Formula  Method  Remark  Formation energy (against Ru(s), H2O(g) and H2(g)) [eV]
surface-bound RuO(OH) on aluminum-terminated RuAl(100)  rev-vdW-DF2  this method missed its lab check  -0.55